Simulation summary

Compound; Space group; System; Theory; Result
ScHgGaAl; #47; -; r²SCAN+SOC; "density of states within about 0.2 eV of the Fermi level 0.316 states/eV per atom; mean Fermi velocity 7.957 10⁵ m/s"
CsKZrF6; #149; biaxial ε_∥ = -4.5%, (10-10) plane; HSEsol; computed band gap 8.91 eV